Calculated properties

We ran r2SCAN on MgCdZn2S4 in I-42m, No. 121 and found that its 298 K rms displacement ⟨u_c²⟩^(1/2) of sulfur atoms is 0.097 Å and its root mean square atomic displacement (S, ⊥ c, 298 K) is 0.099 Å.
We ran r2SCAN on ZrCuSn2 in P4/nmm, No. 129 and found that its 298 K rms displacement ⟨u_c²⟩^(1/2) of zirconium atoms is 0.080 Å, its root mean square atomic displacement (Zr, ⊥ c, 298 K) is 0.077 Å, its 298 K rms displacement ⟨u_c²⟩^(1/2) of copper atoms is 0.102 Å, its root mean square atomic displacement (Cu, ⊥ c, 298 K) is 0.131 Å, its 298 K rms displacement ⟨u_c²⟩^(1/2) of tin atoms is 0.115 Å and its root mean square atomic displacement (Sn, ⊥ c, 298 K) is 0.080 Å.